Simulation summary

crystal & symmetry & system & theory & remark & result \\
\hline
Au2SiSe3 & Cmc21 & - & WC & - & m$_{h}$* (harmonic average over directions) 0.774 m₀ \\
RbKS$_{5}$ & Cm, no. 8 & constrained to the RbKSe$_{5}$ lattice & LDA & - & m$_{h}$* (harmonic average over directions) 0.889 m₀ \\
Ag$_{3}$AsSe$_{3}$ & R3c, no. 161 & - & mBJ & - & m$_{h}$* (harmonic average over directions) 0.458 m₀ \\
Mg$_{2}$TaN$_{3}$ & C2/c, no. 15 & +1.5% strain along the [010] axis, no transverse cell relaxation & LDA & - & m$_{h}$* (harmonic average over directions) 0.598 m₀ \\
ordered Hg$_{0.5}$Zn$_{0.5}$S$_{0.5}$Se$_{0.5}$ & R3m, no. 160 & - & PBEsol & doubtful: the gap is so narrow that the bands may be inverted & m$_{h}$* (harmonic average over directions) 0.078 m₀ \\
CB4Cl6O & R3m & - & MS-B86bl & - & m$_{h}$* (harmonic average over directions) 4.920 m₀ \\
C$_{10}$H$_{6}$Tl$_{2}$F$_{4}$N$_{4}$ & C2/m, no. 12 & at a pressure of 4 GPa & N12 & doubtful & m$_{h}$* (harmonic average over directions) 2.172 m₀ \\
Sb2S3 & R-3c & at 1.5 GPa & PBEsol & doubtful: it relaxed to a cell whose proportions differ from the given one's by over 8% & m$_{h}$* (harmonic average over directions) 0.230 m₀; median photon energy of the optical transitions 2.629 eV \\
Pb6SiSe8 & F-43m & - & SG4 & doubtful & m$_{h}$* (harmonic average over directions) 0.849 m₀ \\
K$_{4}$CuAgSbBi & Cm, no. 8 & uniaxial strain ∥ [001]: +1% & EV93 & - & m$_{h}$* (harmonic average over directions) 1.542 m₀ \\
XeC$_{2}$O$_{4}$F$_{2}$ & C2/m, no. 12 & - & HSE06+D3(BJ) & doubtful & m$_{h}$* (harmonic average over directions) 7.113 m₀ \\
ordered Mg$_{0.5}$Hg$_{0.25}$Zn$_{0.25}$Se$_{0.75}$S$_{0.25}$ & Cm, no. 8 & at a pressure of 3 GPa & PBEsol & - & m$_{h}$* (harmonic average over directions) 0.320 m₀ \\
Na3AuS2 & R32 & - & PBEsol & - & m$_{h}$* (harmonic average over directions) 1.558 m₀ \\
MgSn$_{3}$O$_{4}$ & P4mm, no. 99 & at a pressure of 0.5 GPa & r2SCAN+D3(BJ) & - & m$_{h}$* (harmonic average over directions) 0.933 m₀ \\
Al2SnGeO7 & Cm & - & SG4 & - & m$_{h}$* (harmonic average over directions) 2.810 m₀ \\
PbMgSe$_{2}$ & Pmc2$_{1}$, no. 26 & - & PBEsol & doubtful & m$_{h}$* (harmonic average over directions) 1.366 m₀ \\